Simulation summary

RPBE ΔSCF on r²SCAN+rVV10 geometries predicts that a surface Au atom (bonded to 9 Au, and to N of the adsorbate; 0.2 Å above the adsorbate-free surface's top heavy atom; one of 2 alike) beside the adsorbed product of the step SiMe3(NMe2) → SiMe3* + NMe2* on bare Au(111) (coverage 0.86 per nm²) (remark: its lab check passed, but had no case like this; the real surface's full reconstruction is left out; the product may have lower forms) has a core-level Au 4f7/2 binding energy (from the Fermi level, calibrated to one measured line) of 83.47 eV and a core-level Au 4f7/2 binding-energy shift (relative to the substrate's own line) of -0.47 eV.